First-principles data

## monoclinic Co₄Pd₂PtMn₂ in C2/m, No. 12
hybrid DFT (HSE06) results
remark: doubtful: it includes the strain energy of another functional's geometry
ΔH_mix relative to Co₄Pd₃Mn₂ (C2/m) and Co₄Pt₃Mn₂ (C2/m): -3.301 meV per atom